First-principles data

Compound, Space group, Theory, V/N [Å3/atom]
CsLiCl2, P4/nmm, optPBE-vdW, 28.8
rock-salt MgSe, -, LDA, 20.0